First-principles data

| crystal | method | remark | 0 K thermochemical threshold energy [eV] |
|---|---|---|---|
| gas-phase dissociative ionization e⁻ + GeH(NMe2)2 → GeH(NMe2) + NMe2⁺ + 2 e⁻ | B2GP-PLYP-D3(BJ)//ωB97X-D3(BJ) | not checked against measurements; a ground state's spin is unsure; the ion is taken intact, though it has a lower isomer | 10.11 |
| the gas-phase dissociative ionization e⁻ + HfCl(NH2)2 → HfCl(NH2)⁺ + NH2 + 2 e⁻ | CCSD(T)//ωB97X-D3(BJ) | not checked against measurements | 11.38 |
| the gas-phase dissociative electron attachment e⁻ + RuCp(allyl) → RuCp⁻ + allyl | ωB97M-V//ωB97X-D3(BJ) | not checked against measurements; a ground state's spin is unsure | 3.31 |
| the gas-phase ion-pair formation e⁻ + ZnCl2(NHMe2) → ZnCl(NHMe2)⁺ + Cl⁻ + e⁻ | ωB97M-V//ωB97X-D3(BJ) | not checked against measurements | 6.92 |